Q: What does PBEsol give for Ga2SbN (P-4m2)?
A: The density is 6.068 g/cm³, the mean nearest-neighbor separation is 2.186 Å, the average bond length from Sb to its 4 closest atoms is 2.753 Å and the average bond length from N to its 4 closest atoms is 1.997 Å.

Q: What does r²SCAN give for NaCl-type YAs ((001) plane strained biaxially by -3%) (remark: doubtful)?
A: The phonon contribution to the basal-plane electrical resistivity at 300 K is 23.09 μΩ·cm, the ρ_c (phonon-limited, 300 K) is 29.56 μΩ·cm, the λ is 0.091 and the 300 K electron mean free path is 34.04 nm.

Task: estimate the PBEsol result for GaBP2 (P-4m2) (+3% (001) biaxial strain, out-of-plane dimension fixed).
Answer: strain energy per atom 21.80 meV/atom and average in-plane stress (tensile positive) 7.103 GPa

Task: estimate the MACE-MPA-0 (machine-learned potential) result for ZrWN (P3m1).
Answer: frequency of the lowest Γ-point optical mode (negative values denote imaginary frequencies) 83.60 cm⁻¹